First-principles data

RPA@r²SCAN run on WAl (Pmma) finished: formation energy per atom = 0.06 eV atom⁻¹
PBEsol run on ordered Ba1.5Sr0.5SnTe3 (Cm) finished: formation energy per atom = -1.24 eV atom⁻¹
r²SCAN run on IrPt5 (C2/m) finished: formation energy per atom = 0.04 eV atom⁻¹
PET-OMAD-S+D3(BJ) (machine-learned potential) run on ordered SrBr0.75Cl1.25 (Pm) finished: formation energy per atom = -2.56 eV atom⁻¹